Calculated properties

| Crystal | Space group | experiment | Functional | Remark | Result |
|---|---|---|---|---|---|
| SnHf2Se4Te2 | C2/m | - | optB88-vdW | doubtful: the cell and its end members may not have kept one structure | mixing enthalpy with respect to C2/m Hf3Se4Te2 and C2/m Sn3Se4Te2 58.48 meV atom⁻¹ |
| Li2SnGeSe3S | Cm | - | mBJ | - | directionally averaged hole effective mass (harmonic mean) 0.609 m_e |
| tin monosulfide | Cmc21 | SnS (Pnma): band gap 1.09 eV (300 K, indirect) | PBE0 | - | calculated E_g 2.0 eV |
| Tl2SbBi | I-42d | - | MACE-MPA-0 (machine-learned potential) | - | lowest zone-center optical phonon frequency (negative if imaginary) 18.51 1/cm |